Computed values

When gaseous WOS (name: oxosulfidotungsten) is calculated with ωB97M-V without VV10//ωB97X-D3(BJ) (remark: a ground state's spin is unsure; spin-contaminated), the dipole moment μ is 3.39 D. We ran rev-vdW-DF2//r2SCAN+rVV10 on SiPh(OMe)3 adsorbed on amorphous SiO2 with 4.1 F per nm² (non-dissociative adsorption, θ = 0.69 nm⁻²) (remark: not checked against measurements; one small patch, and a learned potential made the glass; the surface is metastable, as it has a lower form) and found that its adsorbate binding energy E$_{b}$ (more negative = stronger binding) is -0.73 eV.